| Formula | Symmetry | System | Method | Remark | Result |
|---|---|---|---|---|---|
| vanadium silicide VSi2 | P6_222, no. 180 | antisite silicon on the vanadium sublattice (Si_V) | PBEsol + dilute-defect thermodynamics with r2SCAN vibrations | not checked against measurements | base-10 logarithm of the equilibrium number of defects per lattice site at 400 °C in the stoichiometric compound -22.1; log10 c_eq (per lattice site) at 400 °C, Si-rich by 0.2 at.% -3.9; log10 c_eq (per lattice site) at 400 °C, V-rich by 0.2 at.% -34.3 |
| wurtzite AlN | P6_3mc, no. 186 | cadmium at the aluminum position (CdAl), net spin 2 μB at charge +1 and 1 μB at charge 0 | r2SCAN | such values missed their lab check | Franck–Condon shift d_FC in charge state +1, from the geometry of charge state 0 0.36 eV; mean number of phonons emitted (Huang–Rhys factor) on relaxing in charge state +1 from the charge 0 geometry 5.5; 1D effective phonon energy ħΩ, charge +1, +1/0 CCD 44 meV; Franck–Condon shift d_FC in charge state 0, from the geometry of charge state +1 0.40 eV; mean number of phonons emitted (Huang–Rhys factor) on relaxing in charge state 0 from the charge +1 geometry 5.8; 1D effective phonon energy ħΩ, charge 0, +1/0 CCD 50 meV |
| the gas-phase dissociative electron attachment e⁻ + SnH2(OH) → SnH2 + OH⁻ | - | - | B2GP-PLYP-D3(BJ)//ωB97X-D3(BJ) | not checked against measurements | thermochemical threshold at 0 K 0.97 eV |
| the gas-phase reaction ScCl2(NH2) → ScCl2 + NH2 | - | - | ωB97M-V//PBE0-D3(BJ) | not checked against measurements | bond dissociation enthalpy (BDE) at 298 K 419.2 kJ/mol; ΔG_r at 298 K and 1 bar 374 kJ/mol; ΔG_r at 500 K and 1 bar 342 kJ/mol; ΔG_r at 700 K and 1 bar 312 kJ/mol |
| gaseous SiF(OSiH3)⁻ | - | doublet, anion of: fluoro(siloxo)silicon | ωB97X-D3(BJ) | - | ZPE correction 0.858 eV; lowest harmonic wavenumber ν̃_min 49 cm^-1; highest harmonic vibrational frequency 2204 cm^-1 |
| β-Si3N4(0001) surface with 6.0 NH2 and 6.0 NH groups per nm² | - | Si atom (bonded to 4 Cl, and to N of the surface) of intact adsorbed SiCl4, coverage 0.67 per nm² | HSE06 ΔSCF on r2SCAN+rVV10 geometries | not checked against measurements | Si 2p3/2 CLS relative to Si coordinated to 4 Cl in an isolated SiCl4 molecule -2.85 eV |
| corundum (Al2O3) | - | magnesium–vacancy defect pair (MgAl–VO), charge 0, spin 1/2, about C1 symmetry, nucleus: O with 4 Al at 1.88 to 1.96 Å, 4.2 Å from the atom with the most spin | PBEsol on HSE06 geometries | - | Fermi contact hyperfine coupling a_iso of ¹⁷O -27.3 MHz; oxygen-17 anisotropic hyperfine constant b, defined by A∥ = a + 2b -4.79 MHz; ¹⁷O quadrupolar coupling constant C_Q 2.59 MHz; net unpaired spin inside the atomic Voronoi polyhedron 0.040 electrons |
| antipolar orthorhombic (Pbca) Hf0.5Zr0.5O2 with Mo on 12.5% of the cation sites and charge-compensating vacancies on 6.25% of the cation sites | - | stress-free, one quasi-random Zr14Hf12Mo4O64 cell | r2SCAN+rVV10 | not checked against measurements | smallest of the three pseudocubic lattice parameters 4.981 Å; intermediate pseudocubic lattice parameter 5.049 Å; long-axis lattice parameter of the pseudocubic cell 5.231 Å |
| reaction NH3* + F* → NH2* + HF* on Rh(111) precovered with 6.0 N per nm² | - | 1.01 nm² cell | harmonic transition-state theory on RPBE//rev-vdW-DF2 | the layer has a lower arrangement that the search missed; a lower minimum lies just before the saddle | log10 of the forward rate constant in s⁻¹ at 200 °C, per site at unit coverages 3.8; log10 of the forward rate constant in s⁻¹ at 300 °C, per site at unit coverages 5.4; log10 of the forward rate constant in s⁻¹ at 400 °C, per site at unit coverages 6.4 |
| a-TiO2 (4.1 OH/nm²) | - | reaction O-H* + HfCl4 → O-HfCl3* + HCl at a full inhibitor layer of (dimethylamino)trimethylsilane (bound by SiMe3(NMe2) + H* → SiC3H9* + C2H7N; 3.4 per nm²), less one molecule per cell,, 1.46 nm² cell, gas at 10 Pa | transition-state theory on HSE06-D3(BJ)//r2SCAN+rVV10 | not checked against measurements; one patch of a glass that a learned potential made; with estimated vibrations | log10 of the site-normalized net reaction rate in s⁻¹ at 150 °C, with competing channels neglected 1.6; log10 of the site-normalized net reaction rate in s⁻¹ at 250 °C, with competing channels neglected 3.6; log10 of the site-normalized net reaction rate in s⁻¹ at 350 °C, with competing channels neglected 4.0 |
| dissociation of adsorbed CH2NCH into adsorbed CH2N and CH on the Si-terminated TaSi2(10-12) surface | - | - | rev-vdW-DF2 | this method missed its lab check; the surface itself rearranges; the barrier may be far too high, as the path may not begin at the reactant's lowest pose | E_TS − E_IS, with the adsorbed reactant as initial state 1.02 eV |
| wurtzite Al0.75Sc0.25N with Y on 16.7% of the cation sites | - | (0001) film at -2% biaxial strain, one quasi-random Al28Sc12Y8N48 cell, lowest unconstrained path found for polarization reversal in 48 formula units | r2SCAN+rVV10 | not checked against measurements | transition-state energy for polarization switching, relative to the initial polar state 50.2 meV per formula unit |
| gas-phase reaction CH3N(CH3)CHO → CH3N(CH3)CO + H | - | - | r2SCAN+rVV10//PBE0-D3(BJ) | not checked against measurements | reaction enthalpy at 298 K 378.6 kJ/mol |
| a Ge dangling bond (backed by two Si and one Ge) near the interface of SiO2 on relaxed Si0.5Ge0.5(001) | - | 1.4 Å into the Si0.5Ge0.5 from interface 1, total charge 0, reaction: Ge• + H2 → Ge-H + H | RPBE | one path at one site in one model; the released atom ends up bonded, not free; the same calculation in HSE06 missed its lab check | activation energy of the forward reaction 1.45 eV; reverse barrier 0.98 eV; energy of reaction (final minus initial state) 0.47 eV |
| the aqueous cleavage of the Si-N bond of Si(NH2)2(OH)-NHSiH3 (a cluster model of silicon nitride) by NH3 | - | 3 further explicit waters, etchant at 1 mol/L, associative path | r2SCAN-D4/SMD//B3LYP-D4 | this method missed its lab check; in ωB97M-V/SMD it lies below a neighboring minimum, so is no barrier from that side | Gibbs free energy of TS3 (H transfer) relative to the separated reactants at 25 °C 70.5 kJ/mol |
| gaseous AsMe3 | - | name: trimethylarsine | ωB97M-V without VV10//ωB97X-D3(BJ) | - | magnitude of the dipole moment 0.86 D |
| a-SiO2 (4.1 OH/nm²) | - | reaction O-H* + Hf(NEtMe)4 → O-Hf(NEtMe)3* + HNEtMe (Hf(NEtMe)4 = tetrakis(ethylmethylamido)hafnium) at a full inhibitor layer of trimethoxy(propyl)silane (bound by Si(nPr)(OMe)3 + H* → SiC5H13O2* + CH4O; 2.8 per nm²), less one molecule per cell,, 1.45 nm² cell, gas at 10 Pa | transition-state theory on optB88-vdW//r2SCAN+rVV10 | not checked against measurements; crowded by its periodic images; from a constrained structure, not a true saddle; one patch of a glass that a learned potential made; the slab has a lower form; with estimated vibrations | Arrhenius activation energy of the surface reaction starting from the adsorbed state at 250 °C 0.22 eV; decadic logarithm of the rate coefficient in s⁻¹ for reaction out of the adsorbed state at 250 °C 6.6 |
| Fe in place of Ti paired with a vacancy of O at the head-to-tail 90° domain wall on (101) in tetragonal PbTiO3 | - | charge +1, defect at (0.5, 0.5, 0.5) and (0, 0.5, 0.5) of the non-polar parent's cell, one defect per 89 Å² of wall | r2SCAN+rVV10 | not checked against measurements; a lower bound | barrier to domain-wall motion in the defect-free reference, same wall area 0.043 eV |
| rutile SnO2 | P4_2/mnm, no. 136 | fluorine at the oxygen position (FO), charge +1, atom: Sn with 5 O at 2.01 to 2.06 Å and 1 F at 2.21 Å, 2.2 Å from the defect | r2SCAN ΔSCF | such values missed their lab check, which had only other elements | Sn 3d core-level shift relative to the perfect crystal 0.75 eV; initial-state Sn 3d binding-energy shift with respect to the pristine crystal 0.74 eV; final-state relaxation contribution to the Sn 3d BE shift from the perfect-lattice value 0.01 eV |
| P + Ag system (two neutral atoms in free space) | - | lowest electronic state found, the interaction energy over the bare nuclei's repulsion | scalar-relativistic r2SCAN | not checked against measurements | Coulomb screening function at an internuclear distance of 1.2 Å 0.00477; Coulomb screening function at an internuclear distance of 1.3 Å 0.00325; Coulomb screening function at an internuclear distance of 1.4 Å 0.00217; Coulomb screening function at an internuclear distance of 1.5 Å 0.00139; Coulomb screening function at an internuclear distance of 1.6 Å 0.000819; Coulomb screening function at an internuclear distance of 1.8 Å 0.000110 |
| diamond-cubic Ge | - | substitutional aluminum atom (AlGe), charge -1 | PBEsol | the host's gap nearly or wholly closes in this functional | Al self-force constant (same in all directions) 10.1 eV/Å² |
| hydroxylated monoclinic ZrO2(-111) with 4.5 bridging OH nm⁻² | - | reaction O-H* + Ru(EtCp)2 → O-Ru(EtCp)* + EtCpH (Ru(EtCp)2 = bis(ethylcyclopentadienyl)ruthenium) at a full inhibitor layer of butanal (bound by butanal + H* → C4H9O*; 3.0 per nm²), less one molecule per cell,, 1.33 nm² cell | rev-vdW-DF2//r2SCAN+rVV10 | not checked against measurements; an unconfirmed saddle | transition-state energy relative to the separated reactants 1.41 eV; E_TS − E_IS, with the adsorbed state as initial state (IS) 2.35 eV; transition-state destabilization by the inhibitor (positive if raised), inhibited minus uninhibited surface at their respective best sites 0.52 eV |
| the reaction Al(CH3CH(CH2)CH3)3Cl* + TiCl3* → Al(CH3CH(CH2)CH3)2Cl* + Ti(CH3CH(CH2)CH3)Cl3* on Al-terminated Al3Ti(110) | - | - | rev-vdW-DF2 | this method puts whole depositions too far uphill | ΔE_rxn (species adsorbed separately) -0.66 eV |
| amorphous In-Ga oxide (In:Ga = 3:1) | - | Ga atom (bonded to 4 O at 1.80 to 1.92 Å) (the higher in coupling of 2 such), defect-free, quenched sample 3 | HSE06 on r2SCAN geometries | such values missed their lab check; a learned potential made the glass | ⁷¹Ga C_Q 21.8 MHz |
| tungsten silicide WSi2 | - | crystal surface cut parallel to the (2 2 -1) plane, C11b structure, unreconstructed, vicinal to (110), lowest-energy edge termination in PBEsol at midway chemical potentials, whose least coordinated atom is Si with 5 neighbours, with 1 more Si atom per period than the crystal and its terraces would have | r2SCAN+rVV10 on rescaled PBEsol geometries | not checked against measurements | surface energy (chemical potentials midway between the pure elements' limits) 2.69 J m⁻² |
| Mo on Al's site in a stack of amorphous Al2O3 between Mo(110) electrodes | - | 9.0 Å from the electrode's outer plane at interface 1, in the amorphous Al2O3, at a site bonded to 4 O, 8.9×10¹³ per cm² | LAK | one site in one model | stable charge state for E_F at the electrode Fermi level 0.00 e |
| vacant molybdenum site in free-standing monolayer MoS2 (2H polytype) with both in-plane lattice constants expanded by 4% | - | - | r2SCAN+rVV10 | - | preferred charge state when the Fermi level lies at the middle of the band gap 0.00 e |
| amorphous HfO2 with 6.7 OH per nm² | - | H2O adsorbed on a full inhibitor layer of chlorotrimethylsilane (bound by SiMe3Cl + H* → SiC3H9* + HCl; 2.5 per nm²), 1.19 nm² cell, gas at 10 Pa | transition-state theory on rev-vdW-DF2//r2SCAN+rVV10 | r2SCAN+rVV10 missed its lab check on layers' densities and losses; one patch of a glass that a learned potential made | lg θ_eq for molecular adsorption at 250 °C, with no reactions considered -4.6 |
| NiF2 adsorbed on NiSi(111) exposing both Ni and Si atoms | - | - | RPBE//rev-vdW-DF2 | the same calculation in rev-vdW-DF2 missed its lab check on binding energies; some starts fell apart, so it may be short-lived | harmonic free energy of adsorption at 10 Pa and 200 °C -2.13 eV; harmonic free energy of adsorption at 10 Pa and 300 °C -1.87 eV; harmonic free energy of adsorption at 10 Pa and 400 °C -1.61 eV |
| Si-terminated bare CoSi2(111) surface (outermost trilayer Si-Co-Si) | - | I atom (bonded to Co and Si of the surface; one of 2 alike) of reacted SiH2I2 (split into SiH2 (on Co and Si) and 2 × I (on Co and Si)), coverage 0.91 per nm² | RPBE ΔSCF on r2SCAN+rVV10 geometries | its lab check passed, but had no case like this; other products may be lower | Fermi-referenced I 3d5/2 XPS binding energy calibrated to a single measured peak 619.46 eV |
| aqueous cleavage of the Si-O bond of Si(OH)2-O in the ring Si(OH)2O(SiH2O)3 (a cluster model of SiO2) by F⁻ | - | 3 further explicit waters, etchant at 1 mol/L, associative path | r2SCAN-D4/SMD//B3LYP-D4 | this method missed its lab check | Gibbs free energy barrier at 25 °C (largest rise from the reactants or any preceding minimum) 49.8 kJ/mol; log10(k_Eyring/s⁻¹) per bond at 25 °C with 1 mol/L etchant 4.1 |
| clean GaAs(110) surface | - | reaction CBr4(g) → CBr3* + Br* (dissociative adsorption; CBr3 goes to the As atom and Br to the Ga atom) at two bonded surface atoms (bare Ga and bare As), 1.35 nm² cell | RPBE//r2SCAN+rVV10 | not checked against measurements | binding energy before reaction (negative if bound) 0.42 eV; reaction energy from separated reactants to product -0.82 eV |